First-principles data

Q: What does BEEF-vdW + harmonic transition-state theory on rescaled rev-vdW-DF2 geometries and vibrations give for near-surface outward diffusion of atomic N in the Sc-terminated ScSi(010) slab (axes c < a < b, the most weakly bound atom of an adsorbed layer of 10.3 N atoms/nm² (6 per cell), with the others left on the surface, from its most stable site up to 2.15 Å deep to that on the surface) (remark: not checked against measurements)?
A: The log₁₀[k(200 °C)/s⁻¹] is -0.6, the log₁₀[k(300 °C)/s⁻¹] is 1.8 and the log₁₀[k(400 °C)/s⁻¹] is 3.5.